First-principles data

crystal  space group  case  experiment  method  result
AlVO<sub>4</sub>  #74  spin-unpolarized  -  r2SCAN+U  volumetric mass density 4.12 g/cc
RhPSe  Pca21  -  RhPSe (pyrite type, P213): density = 7.26 g/cm³ (298 K, ordered, X-ray density)  DFT (PBE)  volumetric mass density 7.04 g/cc; energy relative to the most stable decomposition products -104 meV/atom; E<sub>coh</sub> 4.61 eV per atom